First-principles data

With LDA, we obtain for Ba2AlTaO6 (Fm-3m) (on the lattice of Sr2AlTaO6) a calculated direct band gap of 3.651 eV.
Calculations on SrCa2LaRh intermetallic (No. 123) with MS-B86bl yield a mean atomic volume of 38.3 Å3/atom.
Calculations on CdZn2SeTe2 (Imm2) with PET-OMAD-S+D3(BJ) (machine-learned potential) yield an orientation-averaged phonon thermal conductivity at 300 K of 6.636 W/(m·K) and an isotropic average of the lattice thermal conductivity tensor at 300 K in the absence of isotopic disorder of 6.793 W/(m·K).
Calculations on TaCdAg intermetallic (No. 129) with LDA yield a density of states within about 0.2 eV of the Fermi energy of 0.624 states/eV per atom.